| Formula | Symmetry | Theory | CIELAB lightness L* | a* value | b* | C* |
|---|---|---|---|---|---|---|
| Rh4PtGa | Cmmm | r2SCAN | 88 | 0.00 | 4 | 4 |
| AuGeSiP3 | Cm | r2SCAN | 72 | 0.00 | -2 | 2 |
| Sr2Pt4SnSb3 | P-4m2 | r2SCAN | 77 | -1 | 13 | 13 |
| La2PdPtGe4 | Amm2 | r2SCAN | 75 | -1 | 3 | 3 |
| Hf3Zr2Pt3 | P63/mcm | r2SCAN | 77 | 2 | 0.00 | 2 |
| Ca2Ni3Al9 | Cmcm | r2SCAN | 82 | -1 | 0.00 | 1 |
| Sc6Cu5Zn | Cmmm | r2SCAN | 67 | 6 | 5 | 8 |
| Ni2IrGe | P4/mmm | r2SCAN | 83 | 2 | 2 | 2 |